Computed values

HgHf2Ti (P4/mmm), using the MgHf2Ti cell parameters by PBEsol => softest optical mode frequency at q = 0 (negative if unstable) 56.16 cm^-1
In3GaAs2Bi2 (Pmm2) by PET-OMAD-S (machine-learned potential) (remark: metallic, and in good metals electrons carry most of the heat; the lattice part leaves out scattering by electrons, so may be too high) => softest optical mode frequency at q = 0 (negative if unstable) 30.63 cm^-1, direction-averaged lattice contribution to the thermal conductivity at room temperature 2.893 W/mK, direction-averaged lattice contribution to the thermal conductivity at room temperature with every element isotopically pure 2.895 W/mK
high-pressure clinoenstatite (magnesium metasilicate), P = 2 GPa by PBEsol => softest optical mode frequency at q = 0 (negative if unstable) 161.0 cm^-1
Fe3Ge (Pm-3m), biaxial ε_∥ = -1.6%, (001) plane by r2SCAN => softest optical mode frequency at q = 0 (negative if unstable) 191.1 cm^-1